HSE06 hybrid DFT run on tetragonal strontium tin oxide in I4/mcm finished: calculated Eg = 3.54 eV; vs experiment: SrSnO3 (Pnma): optical gap = 3.88 eV (298 K, direct allowed, undoped sample, UV-visible absorption)